Simulation summary

We ran r²SCAN+rVV10 on TlPbYCl6 in P-31c and found that its energy above the hull (EAH) is 56 meV atom⁻¹, its cohesive energy is 3.89 eV atom⁻¹, its ρ is 4.06 g/cm^3 and its formation energy E_f calculated with spin–orbit coupling (SOC) is -1.873 eV atom⁻¹.
We ran r2SCAN meta-GGA on Sr2Cu3GaGe4 in P-4m2 and found that its nearest-neighbour bond length d(Cu–Ge) is 2.47 Å, its nearest-neighbour bond length d(Ga–Ge) is 2.57 Å and its nearest-neighbour bond length d(Sr–Ge) is 3.22 Å.